Task: estimate the r2SCAN+rVV10 result for the reaction Te-O + H2O → Te-OH + H-O of one molecule with one Te-O bond in vitreous TeO2 (one typical site, d(Te–O) = 1.86 Å, ∠Te–O–Te = 156°, attacked Te coordination 4 O, leaving O coordination 2 Te, molecule not yet present) (remark: a learned potential made the glass).
Answer: QTAIM charge of the attacked Te center 2.36 e and Bader effective charge of the departing O atom -1.21 e